Simulation summary

Calculations on lithium niobate (space group No. 12) with PBEsol yield an energy of formation of -2.6 eV/atom. Measurements on LiNbO3 (R3c) find a formation enthalpy of -1338 kJ/mol.
Calculations on bismuth oxyiodide (space group No. 62) with r2SCAN yield an energy of formation of -1.0 eV/atom.
With LDA, we obtain for Bi2Cu (space group No. 140) (remark: doubtful: it includes the strain energy of another functional's geometry) an energy of formation of 0.2 eV/atom.
With PBE, we obtain for TiGe3O8 (space group Imm2) (remark: doubtful: it includes the strain energy of another functional's geometry) an energy of formation of -1.7 eV/atom.